{"formula": "MnBiSbO6", "sg": "P312, trigonal", "xc": "r²SCAN+rVV10", "net moment [μB/atom]": 0.00}
{"formula": "Y5Ge3", "sg": "P6_3/mcm, hexagonal", "xc": "DFT-r2SCAN", "net moment [μB/atom]": 0.00}
{"formula": "Nb7TaGa8Ba16O48", "sg": "I4mm, tetragonal", "xc": "DFT-r2SCAN", "net moment [μB/atom]": 0.00}
{"formula": "AgK4Te3", "sg": "I4/mcm, tetragonal", "xc": "r²SCAN+rVV10", "net moment [μB/atom]": 0.00}
{"formula": "Sn3CsSb3", "sg": "Pnma, orthorhombic", "xc": "DFT-HSE06", "net moment [μB/atom]": 0.00}
{"formula": "AlGa2Mg6LiTe9", "sg": "C222, orthorhombic", "xc": "r²SCAN+rVV10", "net moment [μB/atom]": 0.00}
{"formula": "Ni5O8", "sg": "P-1, triclinic", "xc": "r²SCAN+U", "remark": "the magnetic order is undecided", "net moment [μB/atom]": 0.31}
{"formula": "Zn2CaBaO4", "sg": "P2_1/c, monoclinic", "xc": "DFT-r2SCAN", "net moment [μB/atom]": 0.00}
{"formula": "tin(II) bromide", "sg": "P-3m1, trigonal", "xc": "DFT-r2SCAN", "net moment [μB/atom]": 0.00}
{"formula": "orthorhombic germanium monosulfide", "xc": "r²SCAN+D4", "net moment [μB/atom]": 0.00}
{"formula": "Ge4SbAs7", "sg": "Pmc21", "xc": "r²SCAN+rVV10", "net moment [μB/atom]": 0.00}
{"formula": "strontium tungstate", "sg": "I4_1/amd, tetragonal", "xc": "r²SCAN+rVV10", "net moment [μB/atom]": 0.00}
{"formula": "TiAlN2", "sg": "P4/nmm, tetragonal", "xc": "r²SCAN+rVV10", "net moment [μB/atom]": 0.00}
{"formula": "GaSc2C MAX phase", "xc": "DFT-r2SCAN", "net moment [μB/atom]": 0.00}
{"formula": "VCoO4", "sg": "Cc, monoclinic", "xc": "r²SCAN+U", "net moment [μB/atom]": 0.00}
{"formula": "Mg2HfZr3N6", "sg": "C2/m", "xc": "DFT-PBEsol", "net moment [μB/atom]": 0.00}
{"formula": "CrGa2Cu3O6", "sg": "P6_3/mcm, hexagonal", "xc": "r²SCAN+U", "net moment [μB/atom]": 0.00}
{"formula": "Sc3SeS2", "sg": "P-3m1, trigonal", "xc": "DFT-r2SCAN", "net moment [μB/atom]": 0.00}
{"formula": "HfPbCl6", "sg": "C2, monoclinic", "xc": "r²SCAN+rVV10", "net moment [μB/atom]": 0.00}
{"formula": "K2NaNi3H9", "sg": "R-3m", "xc": "DFT-r2SCAN", "net moment [μB/atom]": 0.00}
{"formula": "indium sulfide", "sg": "Fddd, orthorhombic", "xc": "DFT-r2SCAN", "net moment [μB/atom]": 0.00}
{"formula": "AcBr2F", "sg": "R3m, rhombohedral", "xc": "vdW-DF-cx", "net moment [μB/atom]": 0.00}
{"formula": "LaTe2S", "sg": "Cmcm, orthorhombic", "xc": "r²SCAN+rVV10", "net moment [μB/atom]": 0.00}
{"formula": "VPdB5P6O26", "sg": "P2, monoclinic", "xc": "DFT-r2SCAN", "net moment [μB/atom]": 0.00}